Computed values

Formula & Symmetry & System & Method & Result \\
\hline
ZrTiS$_{6}$ & Pm & two-dimensional crystal, 2L & PET-OMat-S+D3(BJ) (machine-learned potential) & cleaving energy 0.42 J/m² \\
GdY5 & Amm2 & (010) surface, 3.6 Å film & DFT (r2SCAN) & electron work function 2.76 eV \\